Relaxed structures from a DFT study of these cases:
- solid W(iPr-amd)(C3H7N)Cl3 (C3H7N has SMILES CC(C)[N-2]); molecular crystal, an ordered model of a disordered crystal
- gaseous W(iPr-amd)(C3H7N)Cl3 (C3H7N has SMILES CC(C)[N-2]); an ordered model of a disordered crystal

They can include metastable forms, forms that only their symmetry keeps from distorting, and reference structures, such as a clean host or a free molecule. Many lattices were held, and may come from another functional.

The crystal (WC11H24N3Cl3), relaxed in rev-vdW-DF2 with the lattice free:
{"group": "P2_1/c", "cell": {"a": 16.573, "b": 13.632, "c": 17.011, "beta": 113.66}, "sites": [["C", "4e", 0.0338, 0.1756, 0.81], ["C", "4e", 0.0624, 0.105, 0.7595], ["C", "4e", 0.0852, 0.7448, 0.8216], ["C", "4e", 0.1025, 0.0672, 0.0084], ["C", "4e", 0.1026, 0.6498, 0.3541], ["C", "4e", 0.1376, 0.1331, 0.9565], ["C", "4e", 0.1699, 0.6844, 0.8471], ["C", "4e", 0.1757, 0.1733, 0.2542], ["C", "4e", 0.2036, 0.0079, 0.6201], ["C", "4e", 0.2062, 0.5537, 0.1965], ["C", "4e", 0.2066, 0.2059, 0.0134], ["C", "4e", 0.2468, 0.0985, 0.3036], ["C", "4e", 0.2751, 0.0383, 0.2433], ["C", "4e", 0.2908, 0.6148, 0.2352], ["C", "4e", 0.3253, 0.6194, 0.5031], ["C", "4e", 0.334, 0.0657, 0.501], ["C", "4e", 0.3596, 0.1357, 0.4477], ["C", "4e", 0.4149, 0.5398, 0.6466], ["C", "4e", 0.416, 0.5809, 0.5631], ["C", "4e", 0.4227, 0.6582, 0.9053], ["C", "4e", 0.487, 0.2041, 0.5752], ["C", "4e", 0.4932, 0.19, 0.1062], ["Cl", "4e", 0.0033, 0.1745, 0.5256], ["Cl", "4e", 0.073, 0.0838, 0.3867], ["Cl", "4e", 0.1271, 0.67, 0.6122], ["Cl", "4e", 0.3255, 0.1203, 0.8817], ["Cl", "4e", 0.3736, 0.2104, 0.7262], ["Cl", "4e", 0.4921, 0.6256, 0.1468], ["H", "4e", 0.0081, 0.0553, 0.7217], ["H", "4e", 0.041, 0.607, 0.3301], ["H", "4e", 0.044, 0.7105, 0.8511], ["H", "4e", 0.0536, 0.0149, 0.9665], ["H", "4e", 0.0709, 0.1116, 0.0422], ["H", "4e", 0.0828, 0.1437, 0.7135], ["H", "4e", 0.1176, 0.1352, 0.2074], ["H", "4e", 0.1179, 0.0608, 0.802], ["H", "4e", 0.1296, 0.6497, 0.4248], ["H", "4e", 0.1413, 0.0487, 0.5907], ["H", "4e", 0.15, 0.6135, 0.3331], ["H", "4e", 0.155, 0.6081, 0.8244], ["H", "4e", 0.1555, 0.2143, 0.2989], ["H", "4e", 0.1569, 0.0253, 0.056], ["H", "4e", 0.1692, 0.0865, 0.9236], ["H", "4e", 0.1781, 0.2453, 0.5471], ["H", "4e", 0.2005, 0.2252, 0.2194], ["H", "4e", 0.2034, 0.5039, 0.2468], ["H", "4e", 0.2049, 0.6834, 0.9176], ["H", "4e", 0.2097, 0.5403, 0.0708], ["H", "4e", 0.2135, 0.7158, 0.8189], ["H", "4e", 0.2194, 0.5057, 0.6999], ["H", "4e", 0.2196, 0.0488, 0.3382], ["H", "4e", 0.2316, 0.2492, 0.4743], ["H", "4e", 0.2587, 0.0602, 0.6428], ["H", "4e", 0.2624, 0.166, 0.0616], ["H", "4e", 0.2753, 0.0235, 0.4618], ["H", "4e", 0.2772, 0.5591, 0.4877], ["H", "4e", 0.2925, 0.6581, 0.2905], ["H", "4e", 0.2961, 0.6654, 0.1869], ["H", "4e", 0.2977, 0.0877, 0.205], ["H", "4e", 0.3038, 0.6786, 0.5345], ["H", "4e", 0.3196, 0.1056, 0.5501], ["H", "4e", 0.3259, 0.6471, 0.4426], ["H", "4e", 0.3296, 0.5114, 0.7795], ["H", "4e", 0.3478, 0.565, 0.2572], ["H", "4e", 0.368, 0.0214, 0.1317], ["H", "4e", 0.3809, 0.6654, 0.8363], ["H", "4e", 0.3884, 0.0143, 0.535], ["H", "4e", 0.3898, 0.6951, 0.942], ["H", "4e", 0.3939, 0.5973, 0.6799], ["H", "4e", 0.427, 0.1584, 0.0868], ["H", "4e", 0.429, 0.5796, 0.922], ["H", "4e", 0.4361, 0.5222, 0.5294], ["H", "4e", 0.454, 0.1612, 0.6088], ["H", "4e", 0.4691, 0.6443, 0.4206], ["H", "4e", 0.4742, 0.6877, 0.3232], ["H", "4e", 0.4803, 0.5131, 0.69], ["N", "4e", 0.035, 0.7418, 0.7282], ["N", "4e", 0.0647, 0.1868, 0.893], ["N", "4e", 0.1303, 0.6156, 0.1686], ["N", "4e", 0.323, 0.1499, 0.365], ["N", "4e", 0.4317, 0.1984, 0.4828], ["N", "4e", 0.4813, 0.6561, 0.5849], ["W", "4e", 0.0413, 0.6954, 0.1245], ["W", "4e", 0.4306, 0.2378, 0.8766]]}

A free molecule (11 C, 3 Cl, 24 H, 3 N and 1 W atoms), relaxed in rev-vdW-DF2:
42
pbc="F F F"
H 1.544 1.493 3.274
H 3.08 1 4.039
H 1.768 -0.195 3.804
H 4.314 -1.054 1.101
H 4.751 -0.466 2.734
H 3.477 -1.707 2.534
H 1.333 2.696 -1.088
H 1.545 2.428 0.66
H 0.844 3.961 0.081
H -2.155 2.05 1.421
H -1.162 3.519 1.653
H -0.533 1.912 2.128
H -3.223 -2.566 -0.402
H -1.75 -3.537 -0.635
H -3.14 -3.754 -1.738
H -0.694 -1.788 -3.844
H -1.654 -3.296 -3.764
H -0.233 -3.072 -2.701
H -3.289 0.447 -2.354
H -2.183 1.833 -2.528
H -3.141 1.644 -1.043
H 3.329 1.206 1.542
H -1.15 2.818 -0.743
H -2.838 -1.444 -2.606
Cl 1.768 -0.456 -1.966
Cl -0.98 -1.271 1.762
Cl 1.117 -3.052 -0.049
N 1.826 -0.128 1.116
N -0.513 0.868 -0.396
N -1.238 -0.979 -1.324
C 2.275 0.677 3.363
C 3.92 -0.801 2.095
C 0.887 2.876 -0.099
C -1.132 2.454 1.38
C -2.564 -3.016 -1.159
C -1.088 -2.562 -3.17
C -2.586 1.093 -1.818
C 2.862 0.307 1.994
C -0.518 2.282 -0.014
C -1.995 -1.949 -2.099
C -1.476 0.298 -1.205
W 0.593 -0.771 0.064

A free molecule (11 C, 3 Cl, 24 H, 3 N and 1 W atoms), relaxed in rev-vdW-DF2:
42
pbc="F F F"
H 3.524 0.552 -2.883
H 1.986 0.248 -3.732
H 3.396 -0.813 -4.034
H 3.274 -2.473 -0.597
H 4.17 -2.453 -2.147
H 4.291 -1.07 -1.015
H -0.586 -3.068 0.813
H 0.399 -2.77 -0.634
H -1.06 -3.796 -0.751
H -2.193 -0.542 -2.335
H -2.004 -2.299 -2.618
H -0.571 -1.234 -2.537
H -1.89 3.695 0.88
H -0.171 3.838 1.321
H -1.43 4.421 2.45
H -0.303 1.19 4.05
H -0.498 2.949 4.312
H 0.781 2.335 3.224
H -3.415 0.636 2.166
H -3.083 -1.088 1.859
H -3.72 -0.061 0.555
H 1.758 -1.948 -2.533
H -2.5 -1.846 -0.228
H -2.25 2.095 2.768
Cl 1.504 -0.683 1.916
Cl -0.201 2.034 -1.516
Cl 2.274 2.245 0.635
N 1.681 -0.409 -1.168
N -0.95 -0.487 0.073
N -0.892 1.239 1.412
C 2.858 -0.235 -3.268
C 3.614 -1.835 -1.425
C -0.632 -2.901 -0.273
C -1.57 -1.421 -2.116
C -1.178 3.64 1.717
C -0.252 2.177 3.568
C -3.042 -0.077 1.423
C 2.425 -1.161 -2.124
C -1.479 -1.671 -0.608
C -1.225 2.263 2.388
C -1.645 0.256 1.003
W 0.803 0.53 0.01
